SevenNet-l3i5 (machine-learned potential) predicts that V3CrRu4 (space group Im-3m, No. 229) (remark: doubtful: the cell and its end members may not have kept one structure) has a mixing enthalpy with respect to Pm-3m VRu and Pm-3m CrRu of -11.35 meV/atom.